Computed values

| crystal | symmetry | functional | VRH shear modulus G [GPa] | Young's modulus (Voigt–Reuss–Hill average) [GPa] | ν (Hill average) | polycrystalline longitudinal sound velocity [km/s] | transverse sound velocity vt of the polycrystalline aggregate [km/s] | Debye characteristic temperature from elastic data [K] |
|---|---|---|---|---|---|---|---|---|
| NiCo₂Fe | C2/m | EAM (force field) | 45.25 | 124.5 | 0.376 | 5.148 | 2.296 | 344.3 |